Crystal  Space group  System  Theory  Remark  Work function φ [eV]
Zr3NbCu2  P4/mmm  (101) surface, 9.3 Å film  HSE12s  -  3.6
S3 Sn2 Te1  -  neutral Te vacancy in a sheet, calculated in a cell of 36 atoms  DFT (LDA)  doubtful  5.2